DFT results

formula, case, functional, remark, (+1/0) charge transition level above the VBM of 4H-SiC [eV], E_CBM − ε(+1/0) in 4H-SiC [eV], thermodynamic transition level ε(+1/0) relative to the valence band maximum of amorphous SiO₂ [eV], "trap depth below the conduction band of amorphous SiO₂, +1/0 transition [eV]", (0/-1) charge transition level above the VBM of 4H-SiC [eV], E_CBM − ε(0/-1) in 4H-SiC [eV]
interstitial H near the interface of nitrided SiO2 on 4H-SiC(11-20), "6.8 Å into the 4H-SiC from interface 2, bonded to 1 C at charge +1, bonded to 4 Si at charge -1", HSE, one site in one model; a metastable level; this method missed its lab check, 2.38, 0.76, 4.97, 2.50, 1.23, 1.91